Q: What does PET-OMat-S (machine-learned potential) give for In7P4As3 (space group R3m)?
A: The elastic tensor component C44 is 25.26 GPa, the Hill-averaged Poisson ratio is 0.270, the HV (empirical estimate) is 4.357 GPa, the vL (polycrystal) is 4.314 km s⁻¹, the polycrystalline shear wave velocity is 2.422 km s⁻¹ and the elastic-constant Debye temperature TD is 264.9 K.

Task: estimate the WC result for Pb2Mg3As2O2 (space group I4/mmm).
Answer: elastic tensor component C44 40.40 GPa

Q: What does MACE-MPA-0 (machine-learned potential) give for NbTiN2 (space group P4/mmm)?
A: The elastic tensor component C44 is 63.54 GPa, the Hill-averaged Poisson ratio is 0.325, the vL (polycrystal) is 7.922 km s⁻¹, the polycrystalline shear wave velocity is 4.038 km s⁻¹ and the elastic-constant Debye temperature TD is 619.5 K.

Q: What does SevenNet-l3i5 (machine-learned potential) give for FePtNi2 (space group R-3m)?
A: The elastic tensor component C44 is 81.35 GPa, the Hill-averaged Poisson ratio is 0.324, the vL (polycrystal) is 4.822 km s⁻¹, the polycrystalline shear wave velocity is 2.461 km s⁻¹ and the elastic-constant Debye temperature TD is 353.8 K.